First-principles data

Compound, Space group, Functional, Mixing energy relative to Ag4SiGeSe6 and Ag4SiGeS6 in the Cm structure [meV per atom]
Ag4SiGeSe2S4, No. 8, HISS, -18.11